Simulation summary

monoclinic zirconium(IV) oxide (P21/c, no. 14), interstitial Cu atom (Cu_i)
functional: r²SCAN
distance from the Cu atom to its nearest neighbour, O (charge -1): 1.95 Å

ordered PbZr0.5Ti0.5O3 (R3m, no. 160), Cu at the Ti position (Cu_Ti)
functional: DD-RSH-CAM
distance from the Cu atom to its nearest neighbour, O (charge +1): 1.98 Å
displacement of the Cu atom from the lattice site (charge +1): 0.17 Å
distance from the Cu atom to its nearest neighbour, O (charge -2): 1.99 Å
displacement of the Cu atom from the lattice site (charge -2): 0.07 Å
distance from the Cu atom to its nearest neighbour, O (charge -3): 1.86 Å
displacement of the Cu atom from the lattice site (charge -3): 0.86 Å

cubic Sc2O3 (Ia-3), Cu on Sc's site, on the 8a site with 6 O neighbours at a mean 2.12 Å
functional: HSE06
distance from the Cu atom to its nearest neighbour, O (charge +2): 1.88 Å
displacement of the Cu atom from the lattice site (charge +2): 0.00 Å
distance from the Cu atom to its nearest neighbour, O (charge +1): 1.93 Å
displacement of the Cu atom from the lattice site (charge +1): 0.00 Å
distance from the Cu atom to its nearest neighbour, O (charge 0): 2.05 Å
displacement of the Cu atom from the lattice site (charge 0): 0.00 Å

monoclinic hafnium(IV) oxide, Cu at the Hf position (Cu_Hf)
functional: DD-RSH-CAM
distance from the Cu atom to its nearest neighbour, O (charge -3): 2.06 Å
displacement of the Cu atom from the lattice site (charge -3): 0.26 Å

tausonite (strontium titanium trioxide), interstitial Cu atom (Cu_i)
functional: r²SCAN
distance from the Cu atom to its nearest neighbour, O (charge +3): 1.82 Å
distance from the Cu atom to its nearest neighbour, O (charge +2): 1.91 Å
distance from the Cu atom to its nearest neighbour, O (charge +1): 1.88 Å

periclase (magnesium monoxide), interstitial Cu atom (Cu_i)
functional: r²SCAN
remark: this charge state isn't settled
distance from the Cu atom to its nearest neighbour, O (charge 0): 2.06 Å

alpha-Al2O3 (R-3c), interstitial Cu
functional: HSE06
distance from the Cu atom to its nearest neighbour, O (charge +3): 1.91 Å
distance from the Cu atom to its nearest neighbour, O (charge +2): 1.91 Å
distance from the Cu atom to its nearest neighbour, O (charge +1): 2.02 Å
distance from the Cu atom to its nearest neighbour, O (charge -1): 2.01 Å

wurtzite BeO (P63mc), interstitial Cu
functional: HSE06
distance from the Cu atom to its nearest neighbour, O (charge +3): 1.86 Å
distance from the Cu atom to its nearest neighbour, O (charge +2): 1.86 Å
distance from the Cu atom to its nearest neighbour, O (charge +1): 1.80 Å
distance from the Cu atom to its nearest neighbour, O (charge -1): 1.83 Å

ferroelectric lithium metaniobate, interstitial Cu atom (Cu_i)
functional: r²SCAN
remark: the guest may have taken a host atom's site
distance from the Cu atom to its nearest neighbour, O (charge +4): 1.90 Å
distance from the Cu atom to its nearest neighbour, O (charge +2): 1.95 Å
distance from the Cu atom to its nearest neighbour, O (charge +1): 1.94 Å

alpha-quartz silicon(IV) oxide, interstitial Cu atom (Cu_i)
functional: DD-RSH-CAM
distance from the Cu atom to its nearest neighbour, O (charge +2): 1.89 Å
distance from the Cu atom to its nearest neighbour, O (charge +1): 1.97 Å
distance from the Cu atom to its nearest neighbour, O (charge -1): 2.13 Å

magnesium aluminium oxide spinel (Fd-3m, no. 227), interstitial Cu atom (Cu_i)
functional: r²SCAN
remark: this charge state isn't settled
distance from the Cu atom to its nearest neighbour, O (charge +3): 1.89 Å
distance from the Cu atom to its nearest neighbour, O (charge +1): 1.84 Å
distance from the Cu atom to its nearest neighbour, O (charge 0): 1.85 Å
distance from the Cu atom to its nearest neighbour, O (charge -1): 1.94 Å

B-ditantalum pentoxide (C2/c, no. 15), interstitial Cu atom (Cu_i)
functional: r²SCAN
distance from the Cu atom to its nearest neighbour, O (charge +3): 1.93 Å
distance from the Cu atom to its nearest neighbour, O (charge +2): 1.90 Å
distance from the Cu atom to its nearest neighbour, O (charge +1): 1.90 Å

bixbyite In2O3 (Ia-3), Cu on In's site, on the 8a site with 6 O neighbours at a mean 2.18 Å
functional: DD-RSH-CAM
remark: this charge state isn't settled
distance from the Cu atom to its nearest neighbour, O (charge +2): 1.96 Å
displacement of the Cu atom from the lattice site (charge +2): 0.00 Å
distance from the Cu atom to its nearest neighbour, O (charge +1): 1.95 Å
displacement of the Cu atom from the lattice site (charge +1): 0.11 Å
distance from the Cu atom to its nearest neighbour, O (charge 0): 2.04 Å
displacement of the Cu atom from the lattice site (charge 0): 0.00 Å

rutile tin(IV) oxide, interstitial Cu atom (Cu_i)
functional: r²SCAN
remark: this charge state isn't settled
distance from the Cu atom to its nearest neighbour, O (charge +3): 1.88 Å

rhombohedral yttrium oxide fluoride, interstitial Cu atom (Cu_i)
functional: DD-RSH-CAM
distance from the Cu atom to its nearest neighbour, O (charge +3): 1.97 Å
distance from the Cu atom to its nearest neighbour, O (charge +2): 1.88 Å
distance from the Cu atom to its nearest neighbour, O (charge +1): 2.03 Å
distance from the Cu atom to its nearest neighbour, O (charge -1): 2.41 Å

rutile titanium(IV) oxide (P42/mnm, no. 136), interstitial Cu atom (Cu_i)
functional: r²SCAN
distance from the Cu atom to its nearest neighbour, O (charge +2): 1.83 Å
distance from the Cu atom to its nearest neighbour, O (charge 0): 1.92 Å

ferroelectric lithium metatantalate, Cu at the Li position (Cu_Li)
functional: HSE06
distance from the Cu atom to its nearest neighbour, O (charge +4): 1.86 Å
displacement of the Cu atom from the lattice site (charge +4): 0.36 Å
distance from the Cu atom to its nearest neighbour, O (charge +2): 2.00 Å
displacement of the Cu atom from the lattice site (charge +2): 0.26 Å
distance from the Cu atom to its nearest neighbour, O (charge +1): 1.97 Å
displacement of the Cu atom from the lattice site (charge +1): 0.12 Å

paratellurite (tellurium(IV) oxide), Cu at the Te position (Cu_Te)
functional: r²SCAN
remark: this charge state isn't settled
distance from the Cu atom to its nearest neighbour, O (charge +2): 1.87 Å
displacement of the Cu atom from the lattice site (charge +2): 0.59 Å
distance from the Cu atom to its nearest neighbour, O (charge -1): 1.85 Å
displacement of the Cu atom from the lattice site (charge -1): 0.62 Å
distance from the Cu atom to its nearest neighbour, O (charge -2): 1.89 Å
displacement of the Cu atom from the lattice site (charge -2): 0.58 Å

ordered Hf0.5Zr0.5O2 (P21, no. 4), interstitial Cu atom (Cu_i), an ordered alloy
functional: HSE06
distance from the Cu atom to its nearest neighbour, O (charge +3): 1.79 Å
distance from the Cu atom to its nearest neighbour, O (charge +2): 1.85 Å
distance from the Cu atom to its nearest neighbour, O (charge +1): 1.88 Å
distance from the Cu atom to its nearest neighbour, O (charge -1): 1.99 Å

wurtzite zinc monoxide (P63mc, no. 186), interstitial Cu atom (Cu_i)
functional: r²SCAN
distance from the Cu atom to its nearest neighbour, O (charge +2): 1.91 Å
distance from the Cu atom to its nearest neighbour, O (charge +1): 1.80 Å

rutile germanium(IV) oxide (P42/mnm, no. 136), Cu at the Ge position (Cu_Ge)
functional: DD-RSH-CAM
remark: this charge state isn't settled
distance from the Cu atom to its nearest neighbour, O (charge +1): 1.92 Å
displacement of the Cu atom from the lattice site (charge +1): 0.01 Å
distance from the Cu atom to its nearest neighbour, O (charge 0): 1.88 Å
displacement of the Cu atom from the lattice site (charge 0): 0.07 Å
distance from the Cu atom to its nearest neighbour, O (charge -1): 1.93 Å
displacement of the Cu atom from the lattice site (charge -1): 0.00 Å